Calculated properties

orthorhombic Y₂TeSe₂ (Immm) by r²SCAN+rVV10 shifted to the HSE06 gap → calculated energy difference ΔE (absorption onset minus band gap) 0.43 eV, direct absorption edge (α = 10 μm⁻¹) 2.79 eV, coefficient of direct absorption for 589 nm light 0.00 per μm, ideal PCE at 0.5 μm absorber thickness (direct transitions only) 8.8 %
ZrGeSeS3 (Cmc21) by r²SCAN+rVV10 shifted to the HSE06 gap → calculated energy difference ΔE (absorption onset minus band gap) 0.32 eV, direct absorption edge (α = 10 μm⁻¹) 2.18 eV, coefficient of direct absorption for 589 nm light 6.1 per μm, ideal PCE at 0.5 μm absorber thickness (direct transitions only) 23.0 %
monoclinic Rb₃Rh₂IrSe₆ (C2/m) by r²SCAN shifted to the HSE06 gap → calculated energy difference ΔE (absorption onset minus band gap) 0.20 eV, direct absorption edge (α = 10 μm⁻¹) 2.20 eV, ideal PCE at 0.5 μm absorber thickness (direct transitions only) 20.9 %
orthorhombic Cs₂AgMnS₄ (Fddd) by r²SCAN+rVV10 shifted to the HSE06 gap → calculated energy difference ΔE (absorption onset minus band gap) 0.05 eV, direct absorption edge (α = 10 μm⁻¹) 1.43 eV, coefficient of direct absorption for 589 nm light 20 per μm, ideal PCE at 0.5 μm absorber thickness (direct transitions only) 29.8 %
CeInSn2Br8 (P2/m) by r²SCAN+U shifted to the HSE06 gap → calculated energy difference ΔE (absorption onset minus band gap) 1.24 eV, direct absorption edge (α = 10 μm⁻¹) 4.33 eV, coefficient of direct absorption for 589 nm light 0.00 per μm, ideal PCE at 0.5 μm absorber thickness (direct transitions only) 0.9 %
monoclinic Sr₂Mg₂Sb₃ (C2/m) by r²SCAN+rVV10 shifted to the HSE06 gap → calculated energy difference ΔE (absorption onset minus band gap) 0.49 eV, direct absorption edge (α = 10 μm⁻¹) 1.90 eV, coefficient of direct absorption for 589 nm light 11 per μm, ideal PCE at 0.5 μm absorber thickness (direct transitions only) 19.4 %
monoclinic C₁₄H₆N₄O₇ (P2₁) by r²SCAN+rVV10 shifted to the HSE06 gap → calculated energy difference ΔE (absorption onset minus band gap) 0.00 eV, direct absorption edge (α = 10 μm⁻¹) 3.41 eV, coefficient of direct absorption for 589 nm light 0.00 per μm, ideal PCE at 0.5 μm absorber thickness (direct transitions only) 11.4 %
orthorhombic Rb₂NaAlAs₂ (Ibam) by r²SCAN+rVV10 shifted to the HSE06 gap → calculated energy difference ΔE (absorption onset minus band gap) 0.29 eV, direct absorption edge (α = 10 μm⁻¹) 2.71 eV, coefficient of direct absorption for 589 nm light 0.80 per μm, ideal PCE at 0.5 μm absorber thickness (direct transitions only) 16.7 %
trigonal AgScSe₂ (P3̄m1) by r²SCAN shifted to the HSE06 gap → calculated energy difference ΔE (absorption onset minus band gap) 0.68 eV, direct absorption edge (α = 10 μm⁻¹) 2.32 eV, coefficient of direct absorption for 589 nm light 0.00 per μm, ideal PCE at 0.5 μm absorber thickness (direct transitions only) 11.6 %
orthorhombic RuTa₂O₇F (Cmmm) by r²SCAN shifted to the HSE06 gap → calculated energy difference ΔE (absorption onset minus band gap) 0.68 eV, direct absorption edge (α = 10 μm⁻¹) 2.57 eV, coefficient of direct absorption for 589 nm light 0.68 per μm, ideal PCE at 0.5 μm absorber thickness (direct transitions only) 13.4 %
SrGa4Te7 (Pmn21) by r²SCAN+rVV10 shifted to the HSE06 gap → calculated energy difference ΔE (absorption onset minus band gap) 0.16 eV, direct absorption edge (α = 10 μm⁻¹) 2.56 eV, coefficient of direct absorption for 589 nm light 1.3 per μm, ideal PCE at 0.5 μm absorber thickness (direct transitions only) 20.0 %
triclinic BaCrPuN₄ (P1̄) by r²SCAN shifted to the HSE06 gap → calculated energy difference ΔE (absorption onset minus band gap) 0.15 eV, direct absorption edge (α = 10 μm⁻¹) 2.35 eV, coefficient of direct absorption for 589 nm light 8.5 per μm, ideal PCE at 0.5 μm absorber thickness (direct transitions only) 21.3 %